According to transition-state theory on ωB97M-V//r2SCAN+rVV10, tetrakis(ethylmethylamido)hafnium adsorbed on a full inhibitor layer of ethanol (bound by EtOH + OH* → C2H5O* + H2O; 5.9 per nm²), less one molecule per cell, on amorphous HfO2 with 6.7 OH per nm² (1.19 nm² cell) (remark: not checked against measurements; crowded by its periodic images; one patch of a glass that a learned potential made; with estimated vibrations) has a Arrhenius activation energy of molecular desorption (250 °C) of 1.02 eV, a log10 of the rate constant of molecular desorption in s⁻¹ (150 °C) of 8.2, a log10 of the rate constant of molecular desorption in s⁻¹ (250 °C) of 10.6 and a log10 of the rate constant of molecular desorption in s⁻¹ (350 °C) of 12.2.

According to transition-state theory on HSE06-D3(BJ)//r2SCAN+rVV10, HfCl4 adsorbed on a full inhibitor layer of octylphosphonic acid (bound by OctPO3H2 + OH* → PC8H18O3* + H2O; 4.1 per nm²), less one molecule per cell, on amorphous SiO2 surface with an OH density of 4.1 nm⁻² (in-plane cell area 1.45 nm²) (remark: not checked against measurements; it binds more strongly between the inhibitors; one patch of a glass that a learned potential made; rates may be too high at low temperature; the reference layer relaxed to a lower form; the slab has a lower form; with estimated vibrations) has a Arrhenius activation energy of molecular desorption (250 °C) of 0.63 eV, a log10 of the rate constant of molecular desorption in s⁻¹ (150 °C) of 8.9, a log10 of the rate constant of molecular desorption in s⁻¹ (250 °C) of 10.4 and a log10 of the rate constant of molecular desorption in s⁻¹ (350 °C) of 11.3.